First-principles data

Calculations on the reaction O-H* + SiI4 → O-SiI3* + HI (first ligand exchange) on non-crystalline SiO2 bearing 4.1 surface OH groups per nm² (in-plane supercell area of 1.45 nm²) with r2SCAN+rVV10 (remark: one patch of a glass that a learned potential made) yield a highest occupied level of the slab (before the step, relative to vacuum) of -8.14 eV, a lowest unoccupied level of the slab (before the step, relative to vacuum) of -1.94 eV and a change in the cell's outward dipole (at the transition state, from the surface before the step) of -0.57 e Å.